Computed values

Experimentally, WO3 (P21/c) has a smallest direct gap of 3.5 eV (direct optical gap, photoelectrochemical). With HSE06 hybrid DFT, we obtain for trigonal tungstic oxide (P-3, #147) a computed minimum direct band gap of 3.79 eV. Calculations on monoclinic AuIn15Mo8O48 (Cm, #8) with r²SCANh yield a computed band gap of 2.15 eV.